(110) face of bare tantalum, ordered monolayer of the thiol C11H24OS (R-SH → RS* + ½ H2, R = 11-hydroxyundecyl), molecular coverage 5.21 nm⁻², 2 per periodic cell / r2SCAN+rVV10 on rev-vdW-DF2 geometries (remark: this kind of calculation missed its lab check; such changes were mostly too negative) / Φ$_{coated}$ − Φ$_{uncoated}$: -2.14 eV
(110) face of bare copper, ordered monolayer of the carboxylic acid C9H18O2 (R-COOH → RCOO* + ½ H2, R = octyl), molecular coverage 5.58 nm⁻², 1 per periodic cell / BEEF-vdW on rev-vdW-DF2 geometries (remark: this kind of calculation missed its lab check; such changes were mostly too negative; a thicker slab binds a little more weakly) / Φ$_{coated}$ − Φ$_{uncoated}$: 0.10 eV